First-principles data

Within r2SCAN meta-GGA, KSb2 [Fd-3m] is found to have a volume per atom of 31.8 A^3/atom.

MgAlB4 [P6/mmm] was studied in r2SCAN meta-GGA, where its volume per atom equals 8.9 A^3/atom.